Computed values

Task: estimate the DFT-r2SCAN result for tetragonal BaCuGa$_{3}$ (space group No. 107).
Answer: net magnetization 0.00 Bohr magnetons per atom

Task: estimate the DFT-r2SCAN result for rhombohedral Ca$_{3}$O$_{6}$W (space group No. 146).
Answer: net magnetization 0.00 Bohr magnetons per atom

Task: estimate the DFT-PBEsol result for rhombohedral Ge$_{5}$Li$_{5}$Mg$_{3}$Pd$_{5}$ (space group No. 160).
Answer: net magnetization 0.00 Bohr magnetons per atom

Q: What does r²SCAN+rVV10 give for trigonal CaIIrLa (space group No. 164)?
A: The net magnetization is 0.00 Bohr magnetons per atom.